PET-MAD-S 1.6 (machine-learned potential) gives 15R-ZnS [R3m] an energy relative to the P63mc structure of 0.18 meV/atom.
PW91 predicts that 3C-carborundum [F$\bar{4}$3m, No. 216] (remark: doubtful: it includes the strain energy of another functional's geometry) has an energy relative to the P63mc structure of -0.32 meV/atom.